amorphous mixed oxide of indium, gallium and zinc in the atomic proportions 3:2:1, In atom (bonded to 5 O; 3.25 Å from the defect) at interstitial H (charge -1; as H on metal; nearest metals Zn at 1.7 Å, Zn at 1.8 Å, Ga at 3.1 Å, Zn at 3.1 Å and Ga at 3.2 Å) by DFT (r2SCAN) (remark: not checked against measurements; a learned potential made the glass; usually not the lowest form at this charge; without the cell's charged background, about 0.2 eV higher per unit of positive charge; with the core hole its sign may differ) -> In 1s binding energy shift without final-state effects, relative to the In average in the defect-free film 0.26 eV, In 1s BE shift (initial state only, same atom, defective minus pristine) -0.09 eV
Si3N4/Si(001), N atom (bonded to 2 Si at 1.63 to 1.65 Å with an angle of 133°; 2.9 Å from the defect's centre; 0.3 Å into the amorphous Si3N4 from the interface) at interstitial H (charge +1; 2.2 Å into the Si from the interface) in a stack by r2SCAN ΔSCF on HSE06 geometries (remark: atoms' shifts narrowly missed their lab check; one small model of the interface) -> defect-induced shift in the N 1s binding energy of the same atom 0.76 eV
cubic diamond (C), vacancy-Sn pair (VC–SnC), in its lowest form at each charge by DFT (r2SCAN) -> lowest principal value of the force dipole tensor at defect charge q = 0 (positive when it dilates the crystal) 1.8 eV, intermediate eigenvalue of the elastic dipole tensor in charge state 0 (positive for lattice expansion) 43.5 eV, maximum eigenvalue of the elastic dipole tensor Pij for q = 0 (positive = expansive) 43.5 eV
aqueous cleavage of the Si-O bond of Si(CH3)3-OH (a cluster model of a low-k organosilicate) by OH⁻, 3 further explicit waters, etchant at 1 mol/L, associative path by LC-ωPBE-D3(BJ)/SMD//B3LYP-D4 (remark: this method missed its lab check) -> G(reactant complex) − G(separated reactants) at 25 °C 10.8 kJ mol⁻¹, free energy of the Si–O bond-forming transition state TS1 relative to the isolated reactants at 25 °C 82.6 kJ mol⁻¹, Gibbs free energy of the intermediate (adduct) relative to the separated reactants at 25 °C 68.0 kJ mol⁻¹, ΔG_TS2 relative to the free reactants (Si-O breaking, T = 25 °C) 84.6 kJ mol⁻¹, relative Gibbs energy of the post-reaction complex (25 °C, separated reactants as zero) 11.7 kJ mol⁻¹